Formula	Method	Remark	Result	experiment
stannite Ag₂ZnSnS₄ (110) covered by monoclinic ZrO₂ (111)	r²SCAN+rVV10	-	interfacial work of separation 0.727 J/m2; minimum distance across the interface d_min 2.01 Å; dipole potential step across the interface -0.629 eV	-
tetragonal BaSrTi₂O₆ (110) [perovskite (100)] covered by cubic KMgF₃ (100)	r²SCAN+rVV10	-	interfacial work of separation 1.87 J/m2; minimum distance across the interface d_min 2.00 Å; dipole potential step across the interface 1.31 eV	-
cubic LuMg (110) covered by cubic YZn (110), fit 2	r²SCAN+rVV10	-	interfacial work of separation 2.50 J/m2; minimum distance across the interface d_min 2.94 Å; work function difference (YZn minus LuMg) -0.352 eV	-
Ni (001) deposited on ZrO₂ (100) (polar orthorhombic hafnia type)	r²SCAN+rVV10	this method failed a lab check: a work of adhesion's change between two substrates	interfacial work of separation 1.82 J/m2; effective work of adhesion min(W_sep, 2γ_metal) 1.82 J/m2; contact angle θ 112 deg	Ni on ZrO2: work of adhesion 0.9 J/m² (liquid metal)